Computed values

With GGA-PBEsol, we obtain for Fe3Ir [P4/mmm] (+3.6% biaxial strain in the (001) plane, other dimensions held) a ⟨d_NN⟩ of 2.577 Å, a min. Fe–1NN distance of 2.577 Å and a longest Fe bond length in the first coordination shell of 2.577 Å.
Calculations on Cu5Sn [R32] (+0.75% shear strain between [1-100] and [0001]) with r²SCAN yield a ⟨d_NN⟩ of 2.602 Å, a min. Cu–1NN distance of 2.570 Å and a longest Cu bond length in the first coordination shell of 2.700 Å.
Calculations on zinc germanium arsenide [Fdd2] (on the lattice of CdGeAs2) with GGA-PBEsol yield a ⟨d_NN⟩ of 2.529 Å and an avg. NN distance at the Zn site (4 neighbors) of 2.540 Å.
Calculations on Ca4SnSiO8 [Cmmm] (on the lattice of Ca4SiGeO8) with HSE yield a ⟨d_NN⟩ of 1.922 Å and an avg. NN distance at the Sn site (6 neighbors) of 1.963 Å.
With r²SCAN, we obtain for Ga2SeSTe [Cc] (+1.5% shear strain between [010] and [001]) a ⟨d_NN⟩ of 2.387 Å, a min. Ga–1NN distance of 2.296 Å and a longest Ga bond length in the first coordination shell of 2.571 Å.
With GGA-PBEsol, we obtain for Au3AsS3Te [R3m] (on the lattice of Ag3AsS3Te) a ⟨d_NN⟩ of 2.396 Å and an avg. NN distance at the Au site (4 neighbors) of 2.662 Å.
With r2SCAN+D3(BJ), we obtain for Sn3Se3S2Te [Cm] (on the lattice of W3Se3S2Te) a ⟨d_NN⟩ of 2.531 Å and an avg. NN distance at the Sn site (6 neighbors) of 2.783 Å.
With r²SCAN, we obtain for Ti4AlSnC2 [P-6m2] (on the lattice of Ti4AlGeC2) a ⟨d_NN⟩ of 2.281 Å and an avg. NN distance at the Sn site (12 neighbors) of 2.973 Å.
Calculations on Sc3RuIr2Al3 [P-62m] (-3.6% uniaxial strain along [0001], other dimensions held) with r²SCAN yield a ⟨d_NN⟩ of 2.645 Å, a min. Sc–1NN distance of 2.752 Å and a longest Sc bond length in the first coordination shell of 3.116 Å.
Calculations on manganese distannide [I4/mcm] (spins 120° spiral) with GGA-PBEsol yield a ⟨d_NN⟩ of 2.732 Å.
Calculations on WIr4 [I4/m] (on the lattice of WPt4) with r²SCAN yield a ⟨d_NN⟩ of 2.736 Å and an avg. NN distance at the Ir site (12 neighbors) of 2.789 Å.
With r²SCAN, we obtain for V4ZnC2As [P-6m2] (+1.5% uniaxial strain along [11-20], other dimensions held) a ⟨d_NN⟩ of 2.177 Å, a min. Zn–1NN distance of 2.753 Å and a longest Zn bond length in the first coordination shell of 3.057 Å.
With r²SCAN, we obtain for Ti4Mn3Fe [I4/mmm] (+1.6% uniaxial strain along [001], other dimensions held) a ⟨d_NN⟩ of 2.570 Å, a min. Ti–1NN distance of 2.568 Å and a longest Ti bond length in the first coordination shell of 2.587 Å.
Calculations on GaAlSe2 [P-6m2] (-3% biaxial strain in the (0001) plane, other dimensions held) with HSE06+D3 yield a ⟨d_NN⟩ of 2.417 Å, a min. Al–1NN distance of 2.412 Å and a longest Al bond length in the first coordination shell of 2.570 Å.
With r²SCAN, we obtain for TiNbO4 [I-4m2] (+6.75% shear strain between [100] and [001]) a ⟨d_NN⟩ of 1.970 Å, a min. O–1NN distance of 1.949 Å and a longest O bond length in the first coordination shell of 2.061 Å.
With r2SCAN+rVV10, we obtain for Sn4S3Se [Pmm2] (on the lattice of Pb4S3Se) a ⟨d_NN⟩ of 2.587 Å and an avg. NN distance at the Sn site (5 neighbors) of 2.924 Å.
Calculations on Be2Zn5S7 [R3m] (+3% biaxial strain in the (0001) plane, other dimensions held) with HSE yield a ⟨d_NN⟩ of 2.284 Å, a min. S–1NN distance of 2.104 Å and a longest S bond length in the first coordination shell of 2.368 Å.
Calculations on LaPdCuCd [R3m] (on the lattice of LaPdCuZn) with r²SCAN yield a ⟨d_NN⟩ of 2.703 Å and an avg. NN distance at the Cd site (6 neighbors) of 2.614 Å.
With r²SCAN, we obtain for La2TiGeO7 [Cmc2_1] (+4.5% shear strain between [001] and [100]) a ⟨d_NN⟩ of 1.969 Å, a min. Ge–1NN distance of 1.799 Å and a longest Ge bond length in the first coordination shell of 2.075 Å.
With r²SCAN, we obtain for Sc5Ag4In [P4/mmm] (+2.25% biaxial strain in the (001) plane, other dimensions held) a ⟨d_NN⟩ of 3.012 Å, a min. In–1NN distance of 3.139 Å and a longest In bond length in the first coordination shell of 3.588 Å.
With r²SCAN, we obtain for Tl2HgSnS4 [C2] (on the lattice of Cs2HgSnS4) a ⟨d_NN⟩ of 2.637 Å and a mean first-shell distance at the Tl site of 3.627 Å.
Calculations on Sn4C5 [C2/m] (on the lattice of Sn4N5) with GGA-PBEsol yield a ⟨d_NN⟩ of 2.180 Å and a mean first-shell distance at the C site of 2.275 Å.
With GGA-PBEsol, we obtain for ZrNi4Sb [F-43m] (+2.4% biaxial strain in the (001) plane, other dimensions held) a ⟨d_NN⟩ of 2.576 Å, a min. Sb–1NN distance of 2.848 Å and a longest Sb bond length in the first coordination shell of 3.013 Å.
Calculations on Na2AuGaF6 [C2/m] (+1% biaxial strain in the (100) plane, other dimensions held) with HSE yield a ⟨d_NN⟩ of 1.995 Å, a min. Na–1NN distance of 2.285 Å and a longest Na bond length in the first coordination shell of 2.472 Å.
Calculations on IrRu6 [R-3m] (on the lattice of IrCo6) with r²SCAN yield a ⟨d_NN⟩ of 2.512 Å and an avg. NN distance at the Ru site (12 neighbors) of 2.540 Å.
With r²SCAN, we obtain for lutetium niobate [P2/c] (on the lattice of BiNbO4) a ⟨d_NN⟩ of 2.000 Å and an avg. NN distance at the Lu site (8 neighbors) of 2.466 Å.
With r²SCAN, we obtain for ScPt3Ge [P4mm] (on the lattice of YPt3Ge) a ⟨d_NN⟩ of 2.500 Å and an avg. NN distance at the Sc site (12 neighbors) of 3.110 Å.
With HSE, we obtain for SiGeO4 [I-4] (remark: doubtful: two programs disagree under PBEsol) a ⟨d_NN⟩ of 1.636 Å.
Calculations on CuNi2In2 [P-3m1] (on the lattice of CuAu2In2) with r²SCAN yield a ⟨d_NN⟩ of 2.630 Å and an avg. NN distance at the Ni site (11 neighbors) of 2.844 Å.
Calculations on LaCoIn5 [P4/mmm] (+2.25% shear strain between [100] and [001]) with r²SCAN yield a ⟨d_NN⟩ of 2.867 Å, a min. Co–1NN distance of 2.689 Å and a longest Co bond length in the first coordination shell of 2.756 Å.
With GGA-PBEsol, we obtain for SmAgPb [P6_3mc] (+0.75% shear strain between [1-100] and [0001]) a ⟨d_NN⟩ of 2.978 Å, a min. Pb–1NN distance of 2.856 Å and a longest Pb bond length in the first coordination shell of 3.486 Å.
With r²SCAN, we obtain for Pb3CdSe2Te2 [R-3m] (+1.5% biaxial strain in the (11-20) plane, other dimensions held) a ⟨d_NN⟩ of 3.099 Å, a min. Pb–1NN distance of 3.113 Å and a longest Pb bond length in the first coordination shell of 3.277 Å.